First-principles data

r2SCAN meta-GGA run on wurtzite GaN, S substitutional on N complexed with an interstitial H atom (S_N–Hᵢ), net spin moment: 0 μB for charge +2, 1 μB for charge +1 (remark: one charge is never the lowest (negative U); the pair isn't bound at some charges) finished: generalized coordinate change ΔQ, charge states +2/+1 = 2.48 amu^½ Å, maximum ionic displacement between the +2 and +1 charge states = 0.28 Å
HISS run on rutile TiO2 in P42/mnm, Fe on Ti's site, net spin 5 μB at charge -1 and 4 μB at charge -2 (remark: depends on the cell's size) finished: generalized coordinate change ΔQ, charge states -1/-2 = 1.28 amu^½ Å, maximum ionic displacement between the -1 and -2 charge states = 0.11 Å
DD-r2SCAN run on wurtzite ZnO in #186, C substitutional on O (C_O), net spin moment: 2 μB for charge 0, 1 μB for charge -1 finished: generalized coordinate change ΔQ, charge states 0/-1 = 2.85 amu^½ Å, maximum ionic displacement between the 0 and -1 charge states = 0.14 Å